First-principles data

| crystal | space group | system | method | remark | result |
|---|---|---|---|---|---|
| ordered Sn₀.₂₅Si₀.₇₅ | No. 156 | As_Sn defect (site 2 of 2), 1 in 8 | TM | - | DOS near EF (about ±0.4 eV) 0.165 states/eV per atom |
| ordered KInI₂.₅Br₀.₅ | No. 1 | - | PET-OMAD-S+D3(BJ) (machine-learned potential) | - | transverse wave speed cT in a polycrystalline solid 0.993 km s⁻¹; θD from elastic constants 98.97 K |
| Y2Rh5P2 | P4/mmm | neutral P vacancy, 36-atom cell | HSE12s | - | DOS near EF (about ±0.4 eV) 0.447 states/eV per atom |
| Ti3VC2N2 | C2/m | (010) surface, 7.5 Å film | r2SCAN | - | electron work function 3.6 eV |
| LaBiO₂Te | No. 107 | Pb_Bi defect, 1 in 5 | PBEsol+D3(BJ) | doubtful: the moment doesn't fit the electron count, so bands are partly filled on this k-mesh | net μ_spin per cell 0.709 μB; largest local magnetic moment (spin contribution) 0.073 μB |
| HfOsAs(101̄0) | No. 189 | 22.5 Å film | PBEsol | doubtful: the cells may differ in a second way, such as a distortion that only some of them made, so their differences needn't come from the stated change | mean NN distance 2.569 Å |
| ordered Zr₀.₅Ti₀.₅Ta₆W | No. 202 | - | r2SCAN | - | theoretical density 15.20 g/cc; mean NN distance 2.695 Å; unit-cell edge length a 10.54 Å; mean Ti–neighbor distance (12 nearest neighbors) 2.885 Å; mean Zr–neighbor distance (12 nearest neighbors) 3.019 Å |
| Cs2LiAgCl4 | P4mm | - | HSE06 | - | volume 31 Å3/atom |
| Cu5Zn6 | Immm | (010) surface, 9.4 Å film | PBEsol | - | electron work function 4.4 eV |
| Ti5Co4Cu | P4/mmm | (110) surface, 8.3 Å film | LDA | doubtful: it includes the strain energy of another functional's geometry | surface energy 2.2 J/m2 |
| Ni₂ZnAl₂ | No. 164 | neutral V_Al defect, 30-atom cell, from the pure elements | AM05 | doubtful: it includes the strain energy of another functional's geometry | E_f 3.5 eV |
| ordered Hg₀.₅Zn₀.₅Se(100) | No. 33 | 3.6 Å film | HSE06 | - | calculated smallest direct gap 2.261 eV |
| Hf2Rh6C | Fm-3m | (111) surface, 9.2 Å film | r2SCAN | - | surface energy 2.5 J/m2 |
| Mg₃Zn₄O₇ | No. 5 | neutral Oᵢ defect, 28-atom cell, from the pure elements | vdW-DF | doubtful: it includes the strain energy of another functional's geometry | E_f 2.0 eV |
| Mg5Rh4Pt | P4/mmm | (110) surface, 8.7 Å film | PBEsol | - | DOS near EF (about ±0.2 eV) 0.821 states/eV per atom |
| RbScHgBr₆(112̄0) | No. 149 | 3.5 Å film | r²SCAN+D3(BJ) | - | surface energy 0.2 J/m2 |
| TlCrF₆ | No. 148 | neutral Cr_Tl defect, 32-atom cell | HSE06 | - | calculated max. energy gap near EF 3.736 eV; calculated energy gap between occupied and unoccupied states 3.736 eV; net μ_spin per cell 15 μB; largest local magnetic moment (spin contribution) 2.871 μB |
| Ti₄InGeC₂(112̄0) | No. 187 | 4.6 Å film | PBEsol | - | DOS near EF (about ±0.2 eV) 0.682 states/eV per atom |
| ScZrAl | No. 107 | - | HSE06 | - | DOS near EF (about ±0.4 eV) 0.546 states/eV per atom |
| ordered Cs₀.₅K₀.₅MgSb₀.₇₅As₀.₂₅ | No. 107 | - | HSE06 | - | K0 18 GPa |
| Al₂Si₂P₃Br₃ | No. 157 | 2D slab, 4 layers | rev-vdW-DF2 | - | cleavage energy Ecl 0.3 J/m2 |
| Ru₃RhCo₃ | No. 160 | - | vdW-DF2 | - | magnetic moment per atom 0.5 μB per atom |
| MgAg₂SnSe₄ | No. 121 | As_Se defect, 12.5% As | PBEsol | - | calculated energy gap between occupied and unoccupied states 0.000 eV |
| CsRb₂Au₃Sb₂ | No. 166 | - | r2SCAN | - | volume 35 Å3/atom |